According to DFT (LDA), zinc-site gold (Au_Zn) in rhombohedral BaIrNiZn (R3m) (1 in 8) (remark: doubtful: it includes the strain energy of another functional's geometry) has a ΔE_sub of 0.3 eV.
According to DFT (LDA), the (010) surface plane of orthorhombic ScTi2N3 (Immm) (6.4 Å film) has a calculated VBM–CBM gap of 0.0 eV.
According to DFT (r2SCAN), rhombohedral Mg4Au3In (R-3m) has a DOS within ~0.2 eV of E_F of 0.261 states/eV per atom.
According to DFT (r2SCAN), a (010) thin film of Mg5CdS6 (about 11 Å thick ({110} on the underlying cubic axes)) has an IP of 5.1 eV.
At the DFT-PBEsol level, rhombohedral Y4Zn3Ga (R-3m) shows an elastic stiffness constant C33 of 137.0 GPa, an elastic stiffness constant C44 of 34.31 GPa, a highest phonon frequency at q = 0 for the cell used in the calculation of 164.9 cm-1, an isotropic Poisson ratio (VRH) of 0.264, an aggregate compressional wave velocity V_P of 4.512 km s⁻¹ and a v_t (polycrystal) of 2.556 km s⁻¹.
At the DFT-PBEsol level, zirconium-site sodium (Na_Zr) (site 1 of 3) in trigonal ordered Hf0.5Zr1.5SnN (P3m1) (1 in 12) (remark: doubtful) shows a ΔE_sub of 2.0 eV.
At the SevenNet-0 (machine-learned potential) level, V2Pd3Au3 (Fmmm) shows an incompressibility of 153 GPa.
At the DFT (r2SCAN) level, a neutral Rb vacancy (7-fold site) in Rb3LuP2O8 (P-3m1) (42-atom cell) shows a mean outward displacement of first-shell atoms from the defect site of 0.034 Å and a max. displacement of host atoms of 0.550 Å.
According to DFT-PBEsol, the (11-20) surface plane of hexagonal PdSn (P6_3/mmc) (8.1 Å film) has a surface energy per unit area of 1.2 J m⁻².
At the MS-PBEl level, rhombohedral Na2ZrCl6 (R-3) (remark: doubtful) shows a CBM effective mass of 3.73 mₑ.
According to DFT (r2SCAN), gallium-site lead (Pb_Ga) (site 1 of 5) in trigonal ordered In0.375Ga0.625Sb (P3m1) (1 in 15) (remark: doubtful) has a ΔE_sub of 0.8 eV.
According to SevenNet-l3i5 (machine-learned potential), trigonal ordered In0.25Al0.75P0.5Sb0.5 (P3m1) has a lowest zone-center optical phonon frequency (negative if imaginary) of 45.98 cm-1.
According to hybrid DFT (HSE06), a (101) thin film of Pd2AgCu3 (about 8 Å thick ({310} on the underlying cubic axes), with Ni for the outermost Cu) has a DOS within ~0.2 eV of E_F of 0.206 states/eV per atom, a spin polarization P close to the Fermi level of -1.13 % and a max. atomic spin moment m_s of 1.019 μB.
At the r2SCAN+SOC level, the (110) surface plane of cubic MgZrPdCu (F-43m) (9.1 Å film) shows a DOS within ~0.2 eV of E_F of 0.736 states/eV per atom.
At the DFT-PBEsol level, the (100) surface plane of tetragonal Sc5In2Al (I4/mmm) (11.1 Å film) shows a surface energy per unit area of 1.2 J m⁻².
According to DFT-PBEsol, Zr3AlN (Cmcm) has a volume per atom of 17 Å³ per atom.
At the r2SCAN+SOC level, a neutral Si-on-Ti antisite (site 2 of 4) in Ti4RuNi3Si4 (Pm) (24-atom cell, from the pure elements) shows an E_form of 2.6 eV.
At the HSEsol level, the (010) surface plane of monoclinic CdGePAs (Cc) (12.4 Å film) shows a calculated VBM–CBM gap of 1.4 eV.
At the hybrid DFT (HSE06) level, a neutral V-on-Si antisite (next to 2 Hf, 2 Si, 2 Ti and 2 V) in HfTi2VSi8 (P1) (36-atom cell, from the pure elements) (remark: doubtful: it includes the strain energy of another functional's geometry) shows an E_form of 0.5 eV.
According to DFT-PBEsol, a (001) thin film of CaRuO3 (about 8 Å thick) (remark: doubtful) has a WF of 4.3 eV.
According to hybrid DFT (HSE06), silicon-site germanium (Ge_Si) in melilite-type Ba2MgSi2O7 (1 in 8) has an a-axis lattice constant of 8.235 Å, a lattice parameter c of 5.444 Å, an average nearest-neighbor distance at the 4-coordinate dopant site of 1.753 Å and a change in cell volume per atom of 0.867 %.
At the HSEsol level, a neutral fluorine-site vacancy (V_F) in monoclinic NaNiSO4F (C2/c) (32-atom cell) (remark: not the ground state) shows a calculated highest occupied to lowest unoccupied eigenvalue gap of 2.192 eV, a M_tot per cell of 7 μB and a max. atomic spin moment m_s of 1.767 μB.
At the DFT (r2SCAN) level, a (100) thin film of Pt4Ni5 (about 8 Å thick ({110} on the underlying cubic axes), with Cu for the outermost Ni) (remark: doubtful) shows a WF of 4.9 eV.
At the MACE-MPA-0 (machine-learned potential) level, tetragonal LaScV2O8 (I-4m2) shows a volume per atom of 14 Å³ per atom.
At the DFT (r2SCAN) level, the (010) surface plane of orthorhombic SrO3 (Aea2) (12.9 Å film) shows a surface energy per unit area of 0.6 J m⁻².
At the DFT (r2SCAN) level, a neutral interstitial nitrogen atom (N_i) in rhombohedral BaSrRhGe (R3m) (28-atom cell) shows a DOS within ~0.4 eV of E_F of 0.859 states/eV per atom.
According to DFT-PBEsol, the (10-11) surface plane of AlB2-type TaB2 (12.4 Å film) has a WF of 4.5 eV. As measured, TaB2 (P6/mmm) has a work function of 4.06 eV (extrapolated to 0 K from linear high-temperature dependence).
According to hybrid DFT (HSE06), tetragonal Ti2MoCu (P4/mmm) has a calculated VBM–CBM gap of 0.0 eV.
According to PET-OMat-S (machine-learned potential), Pt7SnSb2 (I4/mmm) has a volume per atom of 19 Å³ per atom.
At the optB88-vdW level, a neutral interstitial oxygen atom (O_i) in hexagonal MgAu6In (P-6m2) (24-atom cell) shows a DOS within ~0.4 eV of E_F of 0.295 states/eV per atom.
According to DFT-PBEsol, tetragonal Ba2LaRuS2O4 (I4/mmm) (remark: not the ground state) has a calculated VBM–CBM gap of 0.0 eV.
At the hybrid DFT (HSE06) level, aluminum-site germanium (Ge_Al) in tetragonal Sr2FeAlO6 (P4/mmm) (1 in 4) (remark: doubtful: it includes the strain energy of another functional's geometry) shows a ΔE_sub of 1.5 eV.